Calculated properties

* ZrIr2In (I4/mmm, no. 139), (100) slab, 4.3 Å thin film: r2SCAN+D3(BJ)-ATM E_vac − EF 4.07 eV